Computed values

* CCHCHC adsorbed on Si-terminated C54-TiSi2(111): rev-vdW-DF2 (remark: the surface itself rearranges) minimum adsorbate–surface C–Si distance 1.84 Å, minimum adsorbate–surface C–Ti distance 2.24 Å, d_max(C-C) within the adsorbate 1.47 Å, d_C–H of the adsorbed species 1.09 Å
* CH3CHC/t-MoSi2(112) (Si-terminated): rev-vdW-DF2 (remark: the surface itself rearranges) minimum adsorbate–surface C–Si distance 1.86 Å, minimum adsorbate–surface C–Mo distance 2.28 Å, d_max(C-C) within the adsorbate 1.51 Å, d_C–H of the adsorbed species 1.10 Å
* CHC adsorbed on the (111) face of NiSi terminated by both nickel and silicon and already bearing 10.4 silicon adatoms per square nanometer, 1.16 nm² cell: rev-vdW-DF2 minimum adsorbate–surface C–Si distance 1.88 Å, minimum adsorbate–surface C–Ni distance 2.18 Å, C-C bond length of the adsorbed species 1.40 Å, d_C–H of the adsorbed species 1.10 Å
* CH3CH(O)CHN(CH2)CH2 adsorbed on the Si-terminated NiSi2(111) surface: rev-vdW-DF2 minimum adsorbate–surface C–Si distance 1.99 Å, minimum adsorbate–surface O–Si distance 1.69 Å, maximum C-N bond length within the adsorbate 1.45 Å, d_max(C-C) within the adsorbate 1.56 Å, d_C–O of the adsorbed species 1.44 Å
* CH3CH2CH2 adsorbed on the Si-terminated CoSi2(111) surface: rev-vdW-DF2 minimum adsorbate–surface C–Si distance 1.92 Å, C-C bond length of the adsorbed species 1.53 Å